{"formula": "monoclinic GaAgS2O8", "sg": "#12", "xc": "r²SCAN", "D_calc [g/cc]": 4.158, "avg. NN distance r_NN [angstrom]": 1.586, "unit-cell parameter a [angstrom]": 7.943, "lattice parameter b [angstrom]": 5.130, "unit-cell edge length c [angstrom]": 7.250, "S–neighbour distance averaged over the 4 closest atoms [angstrom]": 1.476}
{"formula": "Fr3KBr2Cl2", "sg": "Cmmm", "xc": "HSE06", "D_calc [g/cc]": 4.254, "avg. NN distance r_NN [angstrom]": 3.509, "unit-cell parameter a [angstrom]": 10.10, "lattice parameter b [angstrom]": 14.48, "unit-cell edge length c [angstrom]": 5.014, "Br–neighbour distance averaged over the 6 closest atoms [angstrom]": 3.583}
{"formula": "Sr2CuSO2", "sg": "Immm", "xc": "r²SCAN", "D_calc [g/cc]": 4.659, "avg. NN distance r_NN [angstrom]": 2.191, "unit-cell parameter a [angstrom]": 3.775, "lattice parameter b [angstrom]": 4.344, "unit-cell edge length c [angstrom]": 13.16, "mean nearest-neighbour distance of O [angstrom]": 2.042}
{"formula": "W2PdPt5", "sg": "C222", "xc": "r²SCAN", "D_calc [g/cc]": 19.82, "avg. NN distance r_NN [angstrom]": 2.743, "unit-cell parameter a [angstrom]": 5.491, "lattice parameter b [angstrom]": 8.052, "unit-cell edge length c [angstrom]": 5.495, "Pd–neighbour distance averaged over the 12 closest atoms [angstrom]": 2.779}
{"formula": "GaSO3H", "sg": "P-1", "xc": "r²SCAN", "D_calc [g/cc]": 3.151, "avg. NN distance r_NN [angstrom]": 1.533, "unit-cell parameter a [angstrom]": 5.201, "lattice parameter b [angstrom]": 5.381, "unit-cell edge length c [angstrom]": 6.272, "Ga–neighbour distance averaged over the 6 closest atoms [angstrom]": 2.113}
{"formula": "monoclinic GaAlRh2Ge", "sg": "#8", "xc": "r²SCAN", "D_calc [g/cc]": 8.098, "avg. NN distance r_NN [angstrom]": 2.507, "Ga–neighbour distance averaged over the 11 closest atoms [angstrom]": 2.787, "Al–neighbour distance averaged over the 11 closest atoms [angstrom]": 2.769}
{"formula": "triclinic ordered Cs2Te1.5Se1.5", "sg": "#1", "xc": "r²SCAN", "D_calc [g/cc]": 4.529, "avg. NN distance r_NN [angstrom]": 3.039, "unit-cell parameter a [angstrom]": 7.247, "lattice parameter b [angstrom]": 7.251, "unit-cell edge length c [angstrom]": 8.542, "mean nearest-neighbour distance of Te [angstrom]": 2.638}
{"formula": "monoclinic Ni12CoMn2", "sg": "#12", "xc": "r²SCAN", "D_calc [g/cc]": 8.822, "avg. NN distance r_NN [angstrom]": 2.467, "unit-cell parameter a [angstrom]": 4.325, "lattice parameter b [angstrom]": 7.488, "unit-cell edge length c [angstrom]": 10.25, "lattice angle β of the conventional cell [°]": 98.07}
{"formula": "rhombohedral Ru3IrO8", "sg": "#148", "xc": "r²SCAN", "D_calc [g/cc]": 9.033, "avg. NN distance r_NN [angstrom]": 1.981, "unit-cell parameter a [angstrom]": 6.871, "unit-cell edge length c [angstrom]": 8.409, "Ru–neighbour distance averaged over the 6 closest atoms [angstrom]": 1.984, "Ir–neighbour distance averaged over the 6 closest atoms [angstrom]": 2.002}
{"formula": "sulvanite Cu3VS4", "sg": "P-43m", "experiment": "density 3.86 g/cm³ (sulvanite), a = 5.38 Å (H2_4, diffraction)", "xc": "r²SCAN", "D_calc [g/cc]": 3.954, "avg. NN distance r_NN [angstrom]": 2.236, "unit-cell parameter a [angstrom]": 5.376, "S–neighbour distance averaged over the 4 closest atoms [angstrom]": 2.268}
{"formula": "monoclinic NiPdRu2SiGe3", "sg": "#8", "xc": "r²SCAN", "D_calc [g/cc]": 8.813, "avg. NN distance r_NN [angstrom]": 2.425, "unit-cell parameter a [angstrom]": 11.26, "lattice parameter b [angstrom]": 6.361, "unit-cell edge length c [angstrom]": 8.547, "lattice angle β of the conventional cell [°]": 130.9}
{"formula": "monoclinic Cd2Pd2Sr2Ba", "sg": "#15", "xc": "r²SCAN", "D_calc [g/cc]": 5.889, "avg. NN distance r_NN [angstrom]": 3.004, "unit-cell parameter a [angstrom]": 6.382, "lattice parameter b [angstrom]": 20.84, "unit-cell edge length c [angstrom]": 6.362, "lattice angle β of the conventional cell [°]": 90.87}
{"formula": "Pd3Te2Se2", "sg": "Cm", "xc": "r²SCAN+D3(BJ)", "D_calc [g/cc]": 8.242, "avg. NN distance r_NN [angstrom]": 2.562, "Te–neighbour distance averaged over the 3 closest atoms [angstrom]": 2.624, "Se–neighbour distance averaged over the 3 closest atoms [angstrom]": 2.527}
{"formula": "monoclinic SnBa4GeP4", "sg": "#4", "xc": "r²SCAN", "D_calc [g/cc]": 4.624, "avg. NN distance r_NN [angstrom]": 2.715, "unit-cell parameter a [angstrom]": 7.627, "lattice parameter b [angstrom]": 9.694, "unit-cell edge length c [angstrom]": 8.709, "lattice angle β of the conventional cell [°]": 105.4}
{"formula": "monoclinic Sn2NbTeS3Se2", "sg": "#8", "xc": "r²SCAN+D3(BJ)", "D_calc [g/cc]": 5.240, "avg. NN distance r_NN [angstrom]": 2.576, "unit-cell parameter a [angstrom]": 14.07, "lattice parameter b [angstrom]": 3.661, "unit-cell edge length c [angstrom]": 9.009, "lattice angle β of the conventional cell [°]": 103.4}
{"formula": "orthorhombic Sn6PtFeSr2", "sg": "#38", "xc": "PBEsol", "D_calc [g/cc]": 7.615, "avg. NN distance r_NN [angstrom]": 2.692, "unit-cell parameter a [angstrom]": 6.758, "lattice parameter b [angstrom]": 6.728, "unit-cell edge length c [angstrom]": 10.92, "Fe–neighbour distance averaged over the 5 closest atoms [angstrom]": 2.493}
{"formula": "tetragonal LiAu2PO4", "sg": "#82", "xc": "r²SCAN", "D_calc [g/cc]": 8.291, "avg. NN distance r_NN [angstrom]": 1.810, "unit-cell parameter a [angstrom]": 4.901, "unit-cell edge length c [angstrom]": 8.270, "Au–neighbour distance averaged over the 4 closest atoms [angstrom]": 2.422}
{"formula": "monoclinic Ta2PtTe6", "sg": "#12", "xc": "r²SCAN+rVV10", "D_calc [g/cc]": 8.885, "avg. NN distance r_NN [angstrom]": 2.711, "unit-cell parameter a [angstrom]": 13.71, "lattice parameter b [angstrom]": 3.592, "unit-cell edge length c [angstrom]": 11.28, "lattice angle β of the conventional cell [°]": 117.1}
{"formula": "monoclinic Sr12Si3GeO4", "sg": "#6", "xc": "r²SCAN", "D_calc [g/cc]": 4.093, "avg. NN distance r_NN [angstrom]": 2.689, "unit-cell parameter a [angstrom]": 7.133, "lattice parameter b [angstrom]": 10.11, "unit-cell edge length c [angstrom]": 7.156, "lattice angle β of the conventional cell [°]": 90.00}
{"formula": "SrCa5SSe3Te2", "sg": "Cm", "xc": "HSE06", "D_calc [g/cc]": 3.918, "avg. NN distance r_NN [angstrom]": 2.967, "unit-cell parameter a [angstrom]": 18.87, "lattice parameter b [angstrom]": 4.316, "unit-cell edge length c [angstrom]": 8.684, "lattice angle β of the conventional cell [°]": 103.3}
{"formula": "Zn3Ta2NbF18", "sg": "Immm", "xc": "r²SCAN", "D_calc [g/cc]": 4.300, "avg. NN distance r_NN [angstrom]": 1.969, "unit-cell parameter a [angstrom]": 5.656, "lattice parameter b [angstrom]": 7.992, "unit-cell edge length c [angstrom]": 16.96, "Nb–neighbour distance averaged over the 6 closest atoms [angstrom]": 2.015}
{"formula": "Sr4Ag2Cu2Bi3As", "sg": "Imm2", "xc": "r²SCAN", "D_calc [g/cc]": 6.926, "avg. NN distance r_NN [angstrom]": 2.883, "unit-cell parameter a [angstrom]": 4.703, "lattice parameter b [angstrom]": 17.42, "unit-cell edge length c [angstrom]": 8.166, "As–neighbour distance averaged over the 3 closest atoms [angstrom]": 2.595}
{"formula": "Ta5WSn2", "sg": "P-4m2", "xc": "r²SCAN", "D_calc [g/cc]": 15.10, "avg. NN distance r_NN [angstrom]": 2.706, "unit-cell parameter a [angstrom]": 5.262, "unit-cell edge length c [angstrom]": 5.266, "W–neighbour distance averaged over the 14 closest atoms [angstrom]": 3.057, "Ta–neighbour distance averaged over the 14 closest atoms [angstrom]": 3.058}
{"formula": "monoclinic Ag3PtPd4", "sg": "#6", "xc": "r²SCAN", "D_calc [g/cc]": 12.46, "avg. NN distance r_NN [angstrom]": 2.757, "unit-cell parameter a [angstrom]": 5.606, "lattice parameter b [angstrom]": 2.788, "unit-cell edge length c [angstrom]": 8.491, "lattice angle β of the conventional cell [°]": 108.6}